First-principles data

Calculations on AuPd (I41/amd) with r2SCAN+D3(BJ)-ATM yield a mean Fermi velocity of 3.821 10⁵ m/s.

Calculations on Be4Se3O (P-43m) (+2% uniaxial strain along [110], other dimensions held) with LDA (remark: without LO-TO splitting) yield a highest zone-center phonon frequency of 650 cm-1.

With r2SCAN, we obtain for β-magnesium silver antimonide (+2.25% biaxial strain in the (100) plane) a lattice constant c of 7.042 Å, a density of 6.169 g/cm³, a mean distance to the nearest neighbour of 2.924 Å, a shortest distance from Ag to its first shell of neighbours of 2.928 Å and a strain normal to the (100) plane of -1.775 %.

With HSE06, we obtain for NbRuIrCo (Pmmm) (remark: without LO-TO splitting) a highest zone-center phonon frequency of 229 cm-1.

With r2SCAN, we obtain for ordered Ge0.2Si0.8C (P3m1) (remark: doubtful) a lattice thermal conductivity along the c axis at 300 K of 118.1 W/(m K).

Calculations on barium orthostannate (Pbam) with PBEsol yield a lowest optical phonon at the zone centre (negative if imaginary) of 65.06 cm⁻¹, a mean electronic relative permittivity of 4.447 and a long-wavelength refractive index (mean over directions) of 2.109.

Calculations on Au3Ru (Cmmm) (on the lattice of RuRh3) with r2SCAN yield a lowest optical phonon at the zone centre (negative if imaginary) of 92.88 cm⁻¹, an electron-phonon coupling constant λ of 0.305 and an electrons' mean free path at 300 K of 10.12 nm.

Calculations on Ga2Au2ScCa (P-3m1) with HSE06 yield a bulk modulus of 75 GPa.

Calculations on SnPb2MgTeS3 (Pm) with HSE06 yield a volume of 27 Å³/atom.

With HLE16, we obtain for Zn2MgTe3 (P3m1) a computed smallest direct gap of 2.242 eV.

With r2SCAN, we obtain for InZnAuY (F-43m) (on the lattice of ScAuZnIn) a phonon-limited resistivity at 300 K of 12 μΩ cm.

Calculations on CrAuS2 (R-3m) (+1% biaxial strain in the (10-10) plane) with r2SCAN50 yield a largest spin moment on one atom of 3.038 μB, an energy relative to the unstrained cell of 3.016 meV/atom and a mean in-plane stress, positive in tension of 2.464 GPa.